First-principles data

The reaction Pb (adatom) + Si (top layer) → Pb (top layer) + Si (adatom) (incorporation of an adatom) on clean Si(001)-2x1 with its in-plane lattice constant changed by −1.5% (cell cross-section 2.29 nm² parallel to the surface) was studied in r²SCAN+rVV10 (remark: not checked against measurements), where its incorporation energy (negative if favourable) equals 0.37 eV. Within RPBE//r²SCAN+rVV10, the reaction Al (adatom) + Si (top layer) → Al (top layer) + Si (adatom) (incorporation of an adatom) on adsorbate-free Si(001)-(2×1) (cell cross-section 2.36 nm² parallel to the surface) (remark: not checked against measurements) is found to have an incorporation energy (negative if favourable) of 0.01 eV. The reaction Sc (adatom) + In (top layer) → Sc (top layer) + In (adatom) (incorporation of an adatom) on adsorbate-free InN(11-20) (cell cross-section 1.40 nm² parallel to the surface) was studied in RPBE//r²SCAN+rVV10 (remark: not checked against measurements), where its incorporation energy (negative if favourable) equals -3.37 eV. The reaction Mg (adatom) + In (top layer) → Mg (top layer) + In (adatom) (incorporation of an adatom) on adsorbate-free InN(11-20) (cell cross-section 1.40 nm² parallel to the surface) was studied in rev-vdW-DF2//r²SCAN+rVV10 (remark: not checked against measurements), where its incorporation energy (negative if favourable) equals -1.23 eV. Within RPBE//r²SCAN+rVV10, the reaction Se (adatom) + Ge (top layer) → Se (top layer) + Ge (adatom) (incorporation of an adatom) on adsorbate-free Ge(001)-(2×1) (cell cross-section 2.56 nm² parallel to the surface) (remark: not checked against measurements) is found to have an incorporation energy (negative if favourable) of -0.19 eV. The reaction P (adatom) + Si (top layer) → P (top layer) + Si (adatom) (incorporation of an adatom) on clean Si(001)-2×1 (2.36 nm² cell) was studied in rev-vdW-DF2//r²SCAN+rVV10 (remark: not checked against measurements), where its incorporation energy (negative if favourable) equals -0.36 eV. The reaction Zn (adatom) + Al (top layer) → Zn (top layer) + Al (adatom) (incorporation of an adatom) on adsorbate-free AlN(10-10) (cell cross-section 1.23 nm² parallel to the surface) was studied in HSE06-D3(BJ)//r²SCAN+rVV10 (remark: not checked against measurements), where its incorporation energy (negative if favourable) equals 1.53 eV. Within RPBE//r²SCAN+rVV10, the reaction Ga (adatom) + Si (top layer) → Ga (top layer) + Si (adatom) (incorporation of an adatom) on clean Si(001)-2x1 with its in-plane lattice constant changed by −3.0% (cell cross-section 2.22 nm² parallel to the surface) (remark: not checked against measurements) is found to have an incorporation energy (negative if favourable) of 0.43 eV.